r2SCAN meta-GGA gives La2Mg3Ag2 in C2/m a magnetisation μ0M of 0.024 T and an electron spin polarisation at εF of 15 %.

r2SCAN+rVV10 gives Cs3U3SnSe8 in R-3m a magnetisation μ0M of 0.16 T and an electron spin polarisation at εF of 100 %.

r2SCAN meta-GGA predicts that Y3VFe8 in R3m has a magnetisation μ0M of 0.85 T and an electron spin polarisation at εF of -35 %.

r2SCAN meta-GGA predicts that FePt6Cu5 in Immm has a magnetisation μ0M of 0.34 T and an electron spin polarisation at εF of -20 %.

r2SCAN meta-GGA gives TiMn3Ga2C2 in P3m1 a magnetisation μ0M of 0.38 T and an electron spin polarisation at εF of -22 %.

r2SCAN+rVV10 gives Y4SiSb2 in I-42d a magnetisation μ0M of 0.12 T and an electron spin polarisation at εF of 33 %.

r2SCAN meta-GGA gives Ti5Zn2Al in I4/mmm a magnetisation μ0M of 0.21 T and an electron spin polarisation at εF of 1 %.

r2SCAN meta-GGA predicts that Ti2FeIrSb2 in R3m has a magnetisation μ0M of 0.10 T and an electron spin polarisation at εF of -83 %.

r2SCAN+U+rVV10 gives TlAg2MnCl6 in P1 a magnetisation μ0M of 0.19 T and an electron spin polarisation at εF of 57 %.

r2SCAN meta-GGA gives V2Mn in Cmcm a magnetisation μ0M of 0.035 T and an electron spin polarisation at εF of -1 %.

r2SCAN meta-GGA gives NiAsSe in P21/c a magnetisation μ0M of 0.038 T and an electron spin polarisation at εF of -8 %.

r2SCAN meta-GGA predicts that Zr6Co2Ni in Immm has a magnetisation μ0M of 0.059 T and an electron spin polarisation at εF of 14 %.

r2SCAN+U+rVV10 predicts that Ag2CrBr6 in P-1 has a magnetisation μ0M of 0.097 T and an electron spin polarisation at εF of 82 %.

r2SCAN meta-GGA gives WPt12Ga3 in P4/mmm a magnetisation μ0M of 0.009 T and an electron spin polarisation at εF of 5 %.

r2SCAN+U gives Sr4CuMn2O9 in P1 a magnetisation μ0M of 0.056 T.

r2SCAN+U predicts that K2PbNi(NO2)6 in Fm-3 has a magnetisation μ0M of 0.079 T.

r2SCAN+U gives V(BF4)2 in C2/c a magnetisation μ0M of 0.23 T.

r2SCAN+rVV10 gives C12H8FeMoN2O4 in P21/m a magnetisation μ0M of 0.16 T.

r2SCAN+rVV10 gives PuIBrF in R3m a magnetisation μ0M of 0.53 T.

r2SCAN meta-GGA gives SrCrPu2N4 in Cmcm a magnetisation μ0M of 1.14 T and an electron spin polarisation at εF of 99 %.

r2SCAN+U predicts that K2NpO2Cl4 in C2/m has a magnetisation μ0M of 0.052 T.

r2SCAN+U gives K3MoF8 in C2/c a magnetisation μ0M of 0.062 T.

r2SCAN meta-GGA gives Y2NbMnSi2 in P-4m2 a magnetisation μ0M of 0.33 T and an electron spin polarisation at εF of 19 %.

r2SCAN+rVV10 predicts that C2H7GdO8S in P-1 has a magnetisation μ0M of 0.47 T.